Q: What does r2SCAN with semicore states give for an In atom (bonded to 5 O at 2.04 to 2.31 Å) in reduced-density amorphous InGaZnO$_4$ (ρ = 5.24 g cm⁻³) (pristine, quenched model 4) (remark: such values missed their lab check, which had only other elements; a learned potential made the glass)?
A: The nuclear quadrupole interaction constant C_Q(¹¹⁵In) is -405 MHz.